sinoite (Si2N2O), defect pair of the O vacancy and the Si vacancy (V_O–V_Si), charge -1, spin 1/2, about C1 symmetry, nucleus: Si with 1 O at 1.64 Å and 3 N at 1.69 to 1.76 Å, 1.69 Å from the atom with the most spin
functional: HSE
remark: the isotropic part lacks core polarization
²⁹Si Fermi contact term: 32.7 MHz
axial component b of the ²⁹Si hyperfine tensor (A∥ = a + 2b): -2.33 MHz

the gas-phase dissociation Ir(CO)(N2) → Ir(CO) + N2
functional: B2GP-PLYP-D3(BJ)//ωB97X-D3(BJ)
remark: not checked against measurements
D_0: 1.18 eV

an O vacancy with added NH near the interface of amorphous HfO2 on amorphous In2O3, 2.4 Å into the amorphous In2O3 from interface 1
functional: HSE
remark: one site in one model; the passivant doesn't stay bonded at the defect; its depth differs with its charge; this method missed its lab check
isotropic part of the 14N hyperfine tensor at the atom with the largest spin, charge state +3: 32.3 MHz

adsorbed HBr on a fluorinated monoclinic HfO2 (-111) surface carrying 18.3 F atoms per nm², coverage 0.76 per nm², intact
functional: r2SCAN+rVV10
remark: the surface is metastable, as it has a lower form
min. d(Br–Hf), adsorbate Br to surface Hf: 3.38 angstrom
largest Br-H bond length change, adsorbed minus free molecule: 0.006 angstrom

hydrogen-passivated (2×1) reconstruction of the silicon (001) surface, outside the reaction site, reaction SiHCl(g) → SiHCl* (addition to dangling bonds; the Si atom bridges the two sites) at the two atoms of one dimer (bare Ge and bare Ge), 2.36 nm² cell
functional: rev-vdW-DF2//r2SCAN+rVV10
remark: r2SCAN+rVV10 missed its lab check on barriers; a barrierless path may exist
activation barrier from the adsorbed state: 0.13 eV
E_TS − E(separated reactants): -1.56 eV

HCOOH adsorbed on amorphous SiO2 with 4.1 OH per nm², coverage 0.69 per nm², intact
functional: r2SCAN+rVV10
remark: this method missed its lab check; one small patch, and a learned potential made the glass; the surface is metastable, as it has a lower form
E_ads (negative for stable adsorption): -0.92 eV

W at the Σ5 (210)[001] symmetric tilt grain boundary in fcc Cu, one solute atom per 0.86 nm²
functional: GGA-PBEsol
remark: only its sign in r2SCAN was checked against measurements
solute-induced change in the work of separation per solute atom in the Rice-Wang model, solute staying where cleavage leaves it (negative = embrittling): 1.89 eV

SiC [P6_3mc], hafnium occupying the silicon site at a single Shockley fault with (3,1) stacking on the (0001) plane, 4H polytype, Zhdanov numbers counted towards the Si face, charge 0
functional: HSE06 on r2SCAN geometries (VASP)
remark: not checked against measurements
segregation energy E_seg from a cubic site in the bulk to the site nearest the stacking-fault plane (negative values indicate attraction): 0.209 eV
segregation energy at the most favorable site near the fault (relative to the bulk cubic site, negative if bound): -0.011 eV

antipolar orthorhombic (Pbca) ZrO2, clamped to the polar phase's (111) plane at +2% biaxial strain, in its own lowest orientation
functional: r2SCAN+rVV10
remark: not checked against measurements
shortest axis of the pseudocubic unit cell: 5.086 angstrom
intermediate pseudocubic lattice parameter: 5.121 angstrom
length of the longest pseudocubic cell edge: 5.307 angstrom

non-crystalline silicon oxycarbide containing 9 atom % C but no H (simulation cell Si42C10O64), one H2 molecule, at one cell's bottleneck, in a ring of 6 Si, 1 C and 5 O atoms, centred 1.72 Å from the nearest atom of the undisturbed glass, closest contact H to O 2.18 Å
functional: r2SCAN on r2SCAN+rVV10 geometries
remark: not checked against measurements; the glass is a bond-switching model
gas permeation barrier, taken as the maximum insertion energy along the easiest path through the glass with respect to the free gas: 1.11 eV
diffusion barrier (highest point on the lowest-barrier path through the glass, relative to the lowest-energy site): 1.15 eV

gas-phase reaction BMe2(OMe) → BMe(OMe) + Me
functional: ωB97M-V//PBE0-D3(BJ)
remark: not checked against measurements
bond-breaking enthalpy at 298 K: 437.0 kJ mol⁻¹
G(products) − G(reactants) at 298 K and 1 bar: 388 kJ mol⁻¹
G(products) − G(reactants) at 500 K and 1 bar: 354 kJ mol⁻¹
G(products) − G(reactants) at 700 K and 1 bar: 321 kJ mol⁻¹

(2×1)-reconstructed Si(100) surface with one Si–OH and one Si–H per dimer, all Si–OH on the same side of the row, C atom (in C5H8O2; bonded to H and 2 C) of reacted acetylacetone (enol) (inserted into a surface Si-Si bond), coverage 0.85 per nm²
functional: r2SCAN+rVV10
remark: other products may be lower
bond length d(C-H): 1.08 angstrom
shortest C–C bond length: 1.34 angstrom
upper end of the C–C bond-length range: 1.50 angstrom
perpendicular height above the outermost heavy atom of the adsorbate-free substrate: 0.9 angstrom

reaction 3 MoO2Cl2(g) → Mo(s) + 2 MoOCl3(g) + 2 O2(g)
functional: RPBE//rev-vdW-DF2
remark: this method missed its lab check, putting depositions too far uphill
reaction energy (electronic): 10.39 eV
free energy change of the reaction at 200 °C, 1 bar of each gas: 9.43 eV
free energy change of the reaction at 300 °C, 1 bar of each gas: 9.24 eV
free energy change of the reaction at 400 °C, 1 bar of each gas: 9.05 eV

CF⁻ formation from C2F3 by gas-phase DEA with loss of neutral CF2, parent molecule: trifluorovinyl radical
functional: CCSD(T)//ωB97X-D3(BJ)
remark: not checked against measurements
thermodynamic threshold energy at 0 K: 2.27 eV

the I2 stacking fault on (0001) in a random hcp Ru0.917W0.083 alloy, without segregation
functional: PBEsol on r2SCAN geometries
remark: the same calculation in r2SCAN missed its lab check
areal fault energy: 605 mJ/m²

bare Ir(111), surface Ir atom (bonded to 9 Ir, and to C and Ru of the adsorbate; level with the adsorbate-free surface's top heavy atom) beside reacted Ru(EtCp)2 (split into C14H17Ru (on Ir) and H (on Ir)), coverage 0.98 per nm²
functional: r2SCAN ΔSCF on r2SCAN+rVV10 geometries
remark: its lab check passed, but had no case like this; other products may be lower
Ir 4f7/2 XPS peak position on a Fermi-referenced binding-energy scale calibrated with one measured line: 60.63 eV
binding energy offset of the iridium 4f7/2 photoemission peak from the substrate's own peak: -0.18 eV
initial-state term of ΔE_B(Ir 4f7/2) relative to the substrate line: -0.23 eV
Ir 4f7/2 core-level shift from the substrate line (final-state part only): 0.05 eV

Ni-Al compound NiAl [Pm-3m], Pd substituting for Ni at the (112) antiphase boundary, with a shift of 1/2[11-1]
functional: r²SCAN
Bader charge on Pd at the site closest to the fault plane: -2.06 e
d_NN(Pd), site closest to fault plane: 2.537 angstrom
palladium Bader net charge away from the fault (bulk-like site): -2.34 e
nearest-neighbor distance of Pd far from the fault: 2.537 angstrom
relaxation volume far from the fault: 5.3 Å^3

ferroelectric LiTaO3 [R3c], Na on Li's site, in the growth that favours it most, with chemical potentials relative to the elements of -2.99 eV for Na and -3.23 eV for Li
functional: r2SCAN with HSE06 band edges
remark: not checked against measurements
formation energy (charge +4, Fermi level at VBM): -2.31 eV
formation energy (charge +3, Fermi level at VBM): -1.86 eV
formation energy (charge 0, Fermi level at VBM): 0.48 eV
formation energy for E_F in the middle of the band gap: 0.48 eV

amorphous Si3N4 film surface with NH2 and NH site densities of 4.3 and 4.3 nm⁻², respectively, reaction RuO4 → RuO4* (in which the surface's Si-N bond parts) at a full inhibitor layer of HCOOH (bound by HCOOH + NH2* → CHO2* + NH3; 4.3 per nm²), less one molecule per cell,, 1.16 nm² cell, gas at 10 Pa
functional: transition-state theory on rev-vdW-DF2//r2SCAN+rVV10
remark: not checked against measurements; a higher saddle may lie on the way; from a constrained structure, not a true saddle; its edge-sharing tetrahedra may be unusually reactive; one patch of a glass that a learned potential made; other bonds change too; the product can fall back, so it assumes a further step that takes 1 s; the slab has a lower form; with estimated vibrations
log10 of the site-normalized net reaction rate in s⁻¹ at 150 °C, with competing channels neglected: -25.1
log10 of the site-normalized net reaction rate in s⁻¹ at 250 °C, with competing channels neglected: -20.2
log10 of the site-normalized net reaction rate in s⁻¹ at 350 °C, with competing channels neglected: -18.3

gaseous Ni(Me-amd)2, 10 Pa in 100 Pa of N2, Me-amd: N,N'-dimethylacetamidinate
functional: unimolecular rate theory on PBE0-D3(BJ)
remark: the same calculation in ωB97M-V missed its lab check on main-group rates; the fastest channel needs a change of spin, so may be far slower
upper-limit log10 k_tot (k_tot in s⁻¹), single-step unimolecular dissociation, all channels, 100 °C: -17.0
upper-limit log10 k_tot (k_tot in s⁻¹), single-step unimolecular dissociation, all channels, 200 °C: -8.8
upper-limit log10 k_tot (k_tot in s⁻¹), single-step unimolecular dissociation, all channels, 300 °C: -3.4
upper-limit log10 k_tot (k_tot in s⁻¹), single-step unimolecular dissociation, all channels, 400 °C: 0.4
lower bound on the temperature at which the total one-step unimolecular decomposition rate reaches 0.01 s⁻¹: 335 °C

hydrolytic scission of the Si–O linkage of Si(NHSiH3)2(OH)-OSiH3, a molecular model of silicon oxynitride, facilitated by H3PO4 in aqueous medium, 3 further explicit waters, etchant at 1 mol/L, associative path
functional: B3LYP-D4/C-PCM
remark: this method missed its lab check
Gibbs free energy increase at 25 °C between the two points that define the ωB97M-V barrier: 65.8 kJ mol⁻¹

bare Ru(0001) surface, RuO4 adsorbed on a full inhibitor layer of butanethiol (bound by BuSH → C4H9S* + ½ H2; 5.7 per nm²), 1.57 nm² cell
functional: transition-state theory on r2SCAN+rVV10
remark: not checked against measurements; each molecule is taken to wait as the bound ion; it binds more strongly between the inhibitors; the adsorbed precursor is ionized, so this holds only at about one per cell; with estimated vibrations
activation energy for molecular desorption from the Arrhenius equation at 250 °C: 1.12 eV
log10 of the pre-exponential factor for molecular desorption in s⁻¹ at 250 °C: 15.4
log10 of the molecular desorption rate constant in s⁻¹ at 150 °C: 2.1
log10 of the molecular desorption rate constant in s⁻¹ at 250 °C: 4.6
log10 of the molecular desorption rate constant in s⁻¹ at 350 °C: 6.3

the reaction TaHCl4* → TaCl4* + H* on Al-terminated Al3Ta(110)
functional: RPBE//rev-vdW-DF2
activation barrier relative to the adsorbed reactant: 0.45 eV

magnesium- and silicon-codoped wurtzite AlN, with 8.33% and 8.33% of cation sites occupied, respectively, (0001) film at -2% biaxial strain, one quasi-random Al40Mg4Si4N48 cell
functional: r2SCAN+rVV10
average Born effective charge of N perpendicular to the c axis: -2.52 e
average Born effective charge of N, ∥ c: -2.66 e

magnesium- and tin-codoped wurtzite AlN, with 4.17% and 4.17% of cation sites occupied, respectively, stress-free, one quasi-random Al44Mg2Sn2N48 cell, lowest unconstrained path found for polarization reversal in 48 formula units
functional: GGA-PBEsol
remark: not checked against measurements
energy barrier for polarization reversal: 84.8 meV per formula unit

shorted metal-ferroelectric-metal structure of Pca2_1 Hf0.5Zr0.5O2(111) with Ru(0001) as top and bottom electrodes, 6 cation planes thick, ordered alloy, hcp Ru strained to fit the film, abrupt single-domain model, polarization counted from cubic fluorite, with La in place of all the outermost cations and 1/2 O removed for each outermost cation at its top interface, polarized away from the top interface
functional: RPBE on r2SCAN+rVV10 geometries
remark: not checked against measurements
change in conduction band offset at the top electrode relative to the stoichiometric interface: 0.63 eV

interstitial B at the coincidence interface of RuAl(110) with Ti-terminated TiN(111), one solute atom per 1.64 nm², matched at 13:21 surface cells, rotated by 11.3°, TiN strained by 1.7% and -1.2%
functional: r²SCAN
remark: not checked against measurements; an idealized interface, with no sites tried inside the TiN
segregation energy of the most favorable segregation site, with respect to an interstitial site in bulk RuAl (negative for binding): -1.05 eV

the gas-phase ion-pair formation e⁻ + CoF2(NH2) → CoF(NH2)⁺ + F⁻ + e⁻
functional: PBE0-D3(BJ)//ωB97X-D3(BJ)
remark: not checked against measurements; a ground state's spin is unsure
thermodynamic threshold energy at 0 K: 9.33 eV

second transition state in the aqueous cleavage of the Ga-O bond of [Ga(OH)3-OSi(OH)3]⁻ (a cluster model of a silicate of Ga) by H3PO4, 3 further explicit waters, etchant at 1 mol/L, a path on which the metal first binds the new group; at this point: H transfer
functional: B3LYP-D4/C-PCM
Ga–O_LG distance (LG: leaving group): 2.005 angstrom
magnitude of the unstable-mode frequency: 563 1/cm

electron ionization of gaseous MoO2(NH2) with neutral loss of MoO2 to leave NH2⁺ and 2 free electrons
functional: B2GP-PLYP-D3(BJ)//ωB97X-D3(BJ)
remark: not checked against measurements
thermodynamic threshold energy at 0 K: 15.31 eV

clean NiSi(010) (Pnma setting, b the shortest axis), surface Si atom (bonded to 4 Ni and Si, and to Si of the adsorbate; 0.1 Å above the adsorbate-free surface's top heavy atom) beside reacted SiBr4 (split into Br3Si (on Ni and Si) and Br (on Si)), coverage 0.89 per nm²
functional: RPBE ΔSCF on r2SCAN+rVV10 geometries
remark: its lab check passed, but had no case like this; the thin slab distorts; the surface is metastable, as it has a lower form; other products may be lower
Si 2p3/2 XPS peak position on a Fermi-referenced binding-energy scale calibrated with one measured line: 99.38 eV
binding energy offset of the silicon 2p3/2 photoemission peak from the substrate's own peak: -0.30 eV

removal of one chlorine atom from an isolated IrCl3(NH2) molecule to leave IrCl2(NH2)
functional: r2SCAN-D4//ωB97X-D3(BJ)
remark: not checked against measurements
D_0: 2.72 eV